Simulation summary

- clean (-111) face of HfO2 in the monoclinic phase, O atom (in C11H10Co2O5; bonded to C, and to Hf of the surface; one of 2 alike) of the adsorbed product of the step CCTBA → CO* + C11H10Co2O5* (CCTBA dissociates at its Co-C bond), coverage = 0.76/nm2: r²SCAN on r²SCAN+rVV10 geometries (remark: the product may have lower forms) ground-state Bader charge of O -1.24 e, max–min spread in initial-state O 1s chemical shifts among like atoms 0.10 eV
- (0001) surface of β-Si3N4 with OH and NH coverages of 6.0 and 6.0 nm⁻², surface O atom (bonded to Si; accepting 3 H bonds from N; level with the adsorbate-free surface's top heavy atom) beside reacted Ta(NMe2)5 (turned into C10H31N5Ta (with H from the slab, with no bond to the surface)), coverage = 0.67/nm2: r²SCAN on r²SCAN+rVV10 geometries (remark: the surface is metastable, as it has a lower form; other products may be lower) ground-state Bader charge of O -1.53 e, Bader charge on O in the core-hole state, including the charge of the hole -0.88 e